Computed values

| Compound | Space group | System | Method | Result | experimental value |
|---|---|---|---|---|---|
| Ca2ReC2 (calcium rhenium carbide) | Pnma | - | r²SCAN | density 5.34 g/cm³; cohesive energy 5.52 eV/atom; states at Fermi level 0.22 per eV per atom | - |
| K3Bi2O2F5 | Cmc21 | - | r²SCAN | density 4.79 g/cm³; energy above competing phases 57 meV/atom; cohesive energy 3.81 eV/atom | - |
| Rb2CrF4 (rubidium chromium fluoride) | I4/mmm | - | r2SCAN+U | density 3.99 g/cm³; energy above competing phases 74 meV/atom | - |
| CrVN2 | P63/mmc | - | r²SCAN | density 6.25 g/cm³; energy above competing phases 80 meV/atom; cohesive energy 5.46 eV/atom; states at Fermi level 0.09 per eV per atom | - |
| NaIr2Si2 (sodium iridium silicide) | I4/mmm | - | r²SCAN | density 9.48 g/cm³; cohesive energy 5.60 eV/atom; states at Fermi level 0.45 per eV per atom | - |
| α-bismuth triborate | - | - | r2SCAN+D4 | density 5.09 g/cm³ | density = 5.01 g/cm³ |
| MgCdAs4 (magnesium cadmium arsenide) | F222 | - | r²SCAN | density 4.86 g/cm³; energy above competing phases 25 meV/atom; cohesive energy 2.66 eV/atom | - |
| calcium selenite | P21/c | - | PBE | density 3.64 g/cm³; energy above competing phases 79 meV/atom; cohesive energy 4.58 eV/atom | - |
| Li2MnS3 (lithium manganese sulfide) | C2/m | - | PBE | density 2.87 g/cm³; energy above competing phases 16 meV/atom; cohesive energy 3.67 eV/atom | - |
| K2UTe3 | C2/m | - | PBE | density 4.98 g/cm³; energy above competing phases -97 meV/atom; cohesive energy 3.49 eV/atom | - |
| NaBeAs | P63/mmc | - | r²SCAN | density 3.17 g/cm³; energy above competing phases -126 meV/atom; cohesive energy 3.12 eV/atom | density = 3.16 g/cm³ (Ni2In type, directly measured density) |
| Na2ZrS3 | C2/m | - | r²SCAN | density 3.05 g/cm³; cohesive energy 4.47 eV/atom | - |
| zinc disulfate | C2 | - | r²SCAN | density 3.34 g/cm³; energy above competing phases 23 meV/atom; cohesive energy 4.14 eV/atom | - |
| Na6MgF8 (sodium magnesium fluoride) | Fm-3m | - | r²SCAN | density 2.73 g/cm³; energy above competing phases 9 meV/atom; cohesive energy 4.14 eV/atom | - |
| RbCuF4 (rubidium copper fluoride) | P4/mbm | - | PBE | density 4.00 g/cm³; energy above competing phases 23 meV/atom; cohesive energy 3.41 eV/atom | - |
| Cs2SnSe3 | C2/m | - | r²SCAN | density 4.17 g/cm³; energy above competing phases -42 meV/atom; cohesive energy 3.15 eV/atom | - |
| niobium trisulfide | P21/m | - | r2SCAN+rVV10 | density 4.32 g/cm³; energy above competing phases 49 meV/atom; cohesive energy 4.92 eV/atom; states at Fermi level 0.29 per eV per atom | NbS3 (distorted ZrSe3 type, P-1): density = 4.143 g/cm³ |
| CaFeO3 | Pnma | - | r2SCAN+U | density 4.46 g/cm³; energy above competing phases -22 meV/atom; states at Fermi level 0.06 per eV per atom | - |
| MgZr5V4F30 (magnesium zirconium vanadium fluoride) | R-3 | - | r2SCAN+U | density 3.19 g/cm³ | - |
| GaCrO3 (gallium chromium oxide) | R3c | - | PBE | density 5.63 g/cm³; energy above competing phases 44 meV/atom; cohesive energy 5.08 eV/atom | - |
| YFe4Ni8 intermetallic | I4/mmm | - | r²SCAN | density 8.18 g/cm³; energy above competing phases 19 meV/atom; cohesive energy 4.79 eV/atom; states at Fermi level 0.67 per eV per atom | - |
| strontium tetraborate | Cm | - | r²SCAN | density 3.77 g/cm³; energy above competing phases 138 meV/atom; cohesive energy 6.56 eV/atom | SrB4O7 (Pmn21): density = 4 g/cm³ |
| Fe2RhAl2 intermetallic | I4/mmm | - | r²SCAN | density 7.00 g/cm³; energy above competing phases 25 meV/atom; cohesive energy 4.97 eV/atom; states at Fermi level 0.52 per eV per atom | - |
| MnTiCl5 (manganese titanium chloride) | C2/m | - | r2SCAN+U | density 2.63 g/cm³; energy above competing phases 7 meV/atom | - |
| magnesium hydroxide | C2 | - | r2SCAN+rVV10 | density 2.43 g/cm³; energy above competing phases 44 meV/atom; cohesive energy 4.30 eV/atom | Mg(OH)2 (P-3m1): cohesive energy = 2005.9 kJ/mol, or 4.1579 eV per atom (298 K); Mg(OH)2 (brucite, P-3m1): density = 2.39 g/cm³ |
| manganese carbonate | Pnma | - | r2SCAN+U | density 3.84 g/cm³; energy above competing phases 133 meV/atom | MnCO3 (hexagonal, R-3c): density = 3.7 g/cm³ (298 K) |
| KMn2Be2As3 (potassium manganese beryllium arsenide) | P4mm | - | r²SCAN | density 4.15 g/cm³; energy above competing phases 42 meV/atom; cohesive energy 3.36 eV/atom | - |
| YAlHfO5 (yttrium aluminum hafnium oxide) | C2/c | - | PBE | density 5.97 g/cm³; energy above competing phases 72 meV/atom; cohesive energy 7.01 eV/atom | - |
| Cs3RhTl4 intermetallic | Cccm | - | r²SCAN | density 6.99 g/cm³; energy above competing phases 59 meV/atom; cohesive energy 2.11 eV/atom; states at Fermi level 0.62 per eV per atom | - |
| Os13Be5Ga2 intermetallic | P-6m2 | treated as non-magnetic | r²SCAN | density 17.28 g/cm³; cohesive energy 6.45 eV/atom; states at Fermi level 0.67 per eV per atom | - |
| LiCu3Ti2O6 (lithium copper titanium oxide) | C2/m | - | r²SCAN | density 4.88 g/cm³; energy above competing phases -10 meV/atom; cohesive energy 5.47 eV/atom | - |
| TiTa2Ge2 | P4/mbm | no spin | r²SCAN | density 11.36 g/cm³; cohesive energy 6.15 eV/atom; states at Fermi level 0.262 per eV per atom | - |